First-principles data

crystal & symmetry & case & theory & remark & result \\
\hline
AlMe3 adsorbed on fluorinated monoclinic HfO2(001), with 7.6 bridging F per nm² & - & coverage 0.95 per nm², intact & HSE06-D3//r²SCAN+rVV10 & not checked against measurements; one of several forms of this termination; counts from the monomer, though the vapour can be largely dimers; the surface is metastable, as it has a lower form & adsorption energy (negative if bound) -1.84 eV \\
formation of cyclo[C(CH3)CH2CH2CH2CH2]* and H* from cyclo[CH(CH3)CH2CH2CH2CH2]* on the Ir(111) facet & - & - & optB88-vdW//rev-vdW-DF2 & not checked against measurements & reaction energy (each species adsorbed separately) 0.10 eV \\
amorphous mixed oxide of indium, gallium and zinc in the atomic proportions 2:1:3 & - & O atom (neighbours Ga at 1.81 Å (which has 3 O), Ga at 1.83 Å (4 O), In at 2.18 Å (6 O); 3.02 Å from the defect) at an O vacancy (charge +1; the missing O was bonded to 1 Ga and 3 Zn; nearest metals Ga at 1.8 Å, Zn at 1.9 Å, Zn at 2.4 Å, Zn at 2.4 Å and Zn at 3.3 Å) & HSE06 on r²SCAN geometries & not checked against measurements; a learned potential made the glass; it may ionize in a larger cell; this form is never the stable one in HSE06 & isotropic ¹⁷O hyperfine coupling -20.2 MHz; principal ¹⁷O hyperfine value (smallest in size) -10.0 MHz; principal ¹⁷O hyperfine value (middle in size) -10.4 MHz; principal ¹⁷O hyperfine value (largest in size) -40.1 MHz \\
free pair of neutral arsenic and krypton atoms & - & lowest electronic state found, spin-unrestricted & scalar-relativistic r²SCAN & - & expectation value of S² (1.3 Å apart) 0.76; expectation value of S² (1.4 Å apart) 0.76; expectation value of S² (1.5 Å apart) 0.76; expectation value of S² (1.6 Å apart) 0.76; expectation value of S² (1.8 Å apart) 0.76; expectation value of S² (2 Å apart) 0.76 \\
Ru(0001) surface covered by a quarter monolayer of oxygen on hcp sites in a (2×2) pattern & - & reaction aniline → NHPh* + H* (by N-H scission, on the surface's metal atoms), 1.01 nm² cell & r²SCAN+rVV10 & not checked against measurements & reaction energy (from the separated reactants to the adsorbed products) -1.06 eV \\
α-Al2O3 & R-3c & Y on Al's site, in its lowest form at each charge & DD-r²SCAN & not checked against measurements & lowest principal value of the elastic dipole (positive if it expands the crystal) (charge 0) 14.6 eV; middle principal value of the elastic dipole (positive if it expands the crystal) (charge 0) 26.7 eV; highest principal value of the elastic dipole (positive if it expands the crystal) (charge 0) 26.7 eV \\
gaseous TaO(NH2)3⁺ & - & doublet, cation of: triamidooxotantalum & ωB97X-D3(BJ) & - & largest N-Ta-O angle 111 degrees \\
CSi & P63mc & interstitial Na at the (3,1) single Shockley stacking fault on the (0001) plane, 4H polytype, Zhdanov numbers counted towards the Si face, charge +1, relative to its lowest site in the bulk on the polar fault's lower-energy side & r²SCAN (VASP) & not checked against measurements; uncertain by about 0.005 eV from the potential step across the fault & site energy (0.3 Å from the fault's middle towards the cation face, beside 4 C) 1.445 eV; site energy (0.3 Å from the fault's middle towards the anion face, beside 4 Si and 6 C) 1.829 eV; site energy (2.2 Å from the fault's middle towards the anion face, beside 4 C) 1.417 eV; site energy (2.5 Å from the fault's middle towards the cation face, beside 3 C and 3 Si) 0.054 eV; site energy (2.8 Å from the fault's middle towards the anion face, beside 4 Si and 6 C) 1.798 eV; site energy (5.0 Å from the fault's middle towards the cation face, beside 3 C and 3 Si) 0.006 eV \\